With transition-state theory on r2SCAN+rVV10, we obtain for (2,4-dimethylpentadienyl)(ethylcyclopentadienyl)ruthenium adsorbed on a full inhibitor layer of aniline (bound by aniline → C6H6N* + ½ H2; 1.9 per nm²), less one molecule per cell, on clean Ru(0001) surface (lateral cell area 1.57 nm², under 10 Pa of gas) (remark: not checked against measurements; with estimated vibrations) a log10 of the equilibrium fractional coverage by the intact molecule, ignoring reactions (250 °C) of 0.0.
With transition-state theory on rev-vdW-DF2//r2SCAN+rVV10, we obtain for bis(2,4-dimethylpentadienyl)ruthenium adsorbed on a full inhibitor layer of acetic acid (bound by AcOH + OH* → C2H3O2* + H2O; 0.7 per nm²) on SiOCH model surface of methylated a-SiO2 (2.8 Si-CH3/nm², 1.4 OH/nm²) (lateral cell area 1.45 nm², under 10 Pa of gas) (remark: not checked against measurements; one patch of a glass that a learned potential made; the slab may have a lower form; with estimated vibrations) a log10 of the equilibrium fractional coverage by the intact molecule, ignoring reactions (250 °C) of -10.4.